Computed values

Task: estimate the RPBE result for Hf2V2CN3 (C2/m).
Answer: average DOS within approximately ±0.2 eV of the Fermi level 0.517 states/eV per atom

Q: What does GGA-PBE give for WSe3 (#221)?
A: The average DOS within approximately ±0.2 eV of the Fermi level is 0.758 states/eV per atom and the energy per atom referenced to the P4/ncc structure is 295.5 meV/atom.

Q: What does PW91 give for Cd7Si (#123) (+0.5% uniaxial deformation along [001])?
A: The average DOS within approximately ±0.2 eV of the Fermi level is 0.346 states/eV per atom.

Task: estimate the GGA-PBEsol result for a sheet of CuAlAsI.
Answer: average DOS within approximately ±0.2 eV of the Fermi level 0.531 states/eV per atom

Q: What does PBE+rVV10L give for MnP-type NiSi (Pnma) (at 20 GPa)?
A: The average DOS within approximately ±0.2 eV of the Fermi level is 0.215 states/eV per atom.

Task: estimate the DFT-LDA result for YCu (#221).
Answer: average DOS within approximately ±0.2 eV of the Fermi level 0.581 states/eV per atom and average Fermi velocity 5.864 10⁵ m/s

Q: What does DFT-LDA give for TiMoRu3Co3 (P4mm) (at 6 GPa)?
A: The average DOS within approximately ±0.2 eV of the Fermi level is 1.135 states/eV per atom.

Q: What does rev-vdW-DF2 give for Ru2N (I41/amd)?
A: The average DOS within approximately ±0.2 eV of the Fermi level is 1.196 states/eV per atom.

Q: What does GGA-PBEsol give for NbP (Pnma)?
A: The average DOS within approximately ±0.2 eV of the Fermi level is 0.387 states/eV per atom.

Q: What does GGA-PBEsol give for TaNb2CN2 (#71)?
A: The average DOS within approximately ±0.2 eV of the Fermi level is 0.424 states/eV per atom.

Q: What does GGA-PBE give for TiMoSe2S2 (#187)?
A: The average DOS within approximately ±0.2 eV of the Fermi level is 0.198 states/eV per atom.

Task: estimate the PBE+D3 result for Ag3In3Bi2 (#6) (under 6 GPa).
Answer: average DOS within approximately ±0.2 eV of the Fermi level 0.362 states/eV per atom

Q: What does GGA-PBE give for TaWS2Te2 (#187)?
A: The average DOS within approximately ±0.2 eV of the Fermi level is 0.596 states/eV per atom.

Q: What does WC give for HfCoNi2Si4 (#6)?
A: The average DOS within approximately ±0.2 eV of the Fermi level is 0.459 states/eV per atom.

Task: estimate the GGA-PBE result for Hg2PbP2 (#115) (under 1.5 GPa).
Answer: average DOS within approximately ±0.2 eV of the Fermi level 0.462 states/eV per atom

Q: What does GGA-PBEsol give for IrPtCoAl3 (P4mm) (+1.6% uniaxial strain along [100], other dimensions held)?
A: The average DOS within approximately ±0.2 eV of the Fermi level is 0.401 states/eV per atom, the energy relative to the unstrained structure is 3.032 meV/atom and the uniaxial stress σ (positive in tension) is 4.740 GPa.

Task: estimate the r2SCAN meta-GGA result for Au3CuSn4 (#10).
Answer: average DOS within approximately ±0.2 eV of the Fermi level 0.320 states/eV per atom

Task: estimate the GGA-PBEsol result for AuPd (#194).
Answer: average DOS within approximately ±0.2 eV of the Fermi level 1.076 states/eV per atom

Q: What does WC give for RuCu2Al6 (#139) (+3% equibiaxial strain in (001))?
A: The average DOS within approximately ±0.2 eV of the Fermi level is 0.439 states/eV per atom.

Q: What does DFT-LDA give for SnTe2 (#164)?
A: The average DOS within approximately ±0.2 eV of the Fermi level is 0.556 states/eV per atom and the average Fermi velocity is 9.564 10⁵ m/s.

Q: What does WC give for PdAuSn8 (#21) (remark: doubtful)?
A: The average DOS within approximately ±0.2 eV of the Fermi level is 0.414 states/eV per atom.

Q: What does GGA-PBEsol give for Ni3Au3Sn2 (#166)?
A: The average DOS within approximately ±0.2 eV of the Fermi level is 0.466 states/eV per atom.

Task: estimate the GGA-PBE result for Ni3Cu3Sn2 (Pm).
Answer: average DOS within approximately ±0.2 eV of the Fermi level 0.487 states/eV per atom

Q: What does GGA-PBE give for CoNiAl2 (P4/mmm) (on the lattice of CoPtAl2)?
A: The average DOS within approximately ±0.2 eV of the Fermi level is 0.445 states/eV per atom, the average Fermi velocity is 5.039 10⁵ m/s, the electron spin polarization in an energy window around E_F is 18.50 % and the highest spin magnetic moment among all atomic sites is 0.656 μB.

Task: estimate the BLYP result for ZrNb2N3 (#71) (+2.4% equibiaxial strain in (100), other strain components zero).
Answer: average DOS within approximately ±0.2 eV of the Fermi level 0.403 states/eV per atom, energy relative to the unstrained structure 24.34 meV/atom and average in-plane normal stress (+ tensile, − compressive) 12.98 GPa

Q: What does r2SCAN meta-GGA give for Hg2Cd (#139)?
A: The average DOS within approximately ±0.2 eV of the Fermi level is 0.289 states/eV per atom and the average Fermi velocity is 11.03 10⁵ m/s.

Task: estimate the optB86b-vdW result for Sr2NbTiO6 (#123) (+1% uniaxial deformation along [001]).
Answer: average DOS within approximately ±0.2 eV of the Fermi level 0.204 states/eV per atom

Q: What does GGA-PBE give for Ti2MoFe (P2/m) (+1% uniaxial strain along [001])?
A: The average DOS within approximately ±0.2 eV of the Fermi level is 1.129 states/eV per atom, the average Fermi velocity is 3.109 10⁵ m/s, the electron spin polarization in an energy window around E_F is -1.74 %, the highest spin magnetic moment among all atomic sites is 1.015 μB, the energy relative to the unstrained structure is 0.545 meV/atom and the uniaxial stress σ (positive in tension) is 1.212 GPa.

Q: What does vdW-DF give for Ag5NiSn2 (#25)?
A: The average DOS within approximately ±0.2 eV of the Fermi level is 0.404 states/eV per atom.

Q: What does AM05 give for Zr3Al (#223)?
A: The average DOS within approximately ±0.2 eV of the Fermi level is 1.140 states/eV per atom.

Q: What does GGA-PBEsol give for Fe4PtNi3 (#12) (+1% equibiaxial strain in (001))?
A: The average DOS within approximately ±0.2 eV of the Fermi level is 0.621 states/eV per atom, the electron spin polarization in an energy window around E_F is -43.46 %, the highest spin magnetic moment among all atomic sites is 2.642 μB, the energy relative to the unstrained structure is 3.218 meV/atom and the average in-plane normal stress (+ tensile, − compressive) is 4.504 GPa.

Q: What does r2SCAN+rVV10 give for FeAg3 (#221) (same cell size and shape as AlAg3)?
A: The average DOS within approximately ±0.2 eV of the Fermi level is 1.181 states/eV per atom, the average Fermi velocity is 2.942 10⁵ m/s, the electron spin polarization in an energy window around E_F is -74.88 % and the highest spin magnetic moment among all atomic sites is 3.241 μB.